With DFT (LDA), we obtain for trigonal tantalum carbide (P3m1, #156) a density of states within about 0.2 eV of the Fermi level of 0.698 states/eV per atom.

Calculations on cubic zirconium carbide (Fm-3m, #225) (on the lattice of NbC) with DFT-PBE yield a density of states within about 0.2 eV of the Fermi level of 0.134 states/eV per atom.

With optB86b-vdW, we obtain for trigonal Pb3GeSn2 (P3m1, #156) (at 4 GPa) a density of states within about 0.2 eV of the Fermi level of 0.168 states/eV per atom.

Calculations on rhombohedral niobium carbide (R3m, #160) with optB88-vdW yield a density of states within about 0.2 eV of the Fermi level of 0.453 states/eV per atom and a mean Fermi velocity of 2.936 10⁵ m/s.

With DFT-PBE, we obtain for RhCo4Ni2 (R3m) (+1.5% biaxial strain in the (0001) plane) a density of states within about 0.2 eV of the Fermi level of 1.279 states/eV per atom, a spin polarisation near the Fermi level of -65.24 %, a largest spin moment on one atom of 1.886 μB, an energy relative to the unstrained cell of 7.086 meV/atom and a mean in-plane stress, positive in tension of 6.271 GPa.

Calculations on rhombohedral PbSi3CGe3 (R3m, #160) (at 6 GPa) with SCAN yield a density of states within about 0.2 eV of the Fermi level of 0.136 states/eV per atom.

With r2SCAN+rVV10, we obtain for tetragonal Ni6SiS2 (I4mm, #107) a density of states within about 0.2 eV of the Fermi level of 0.554 states/eV per atom.

Calculations on WRu2 (Fd-3m) with rSCAN yield a density of states within about 0.2 eV of the Fermi level of 1.271 states/eV per atom.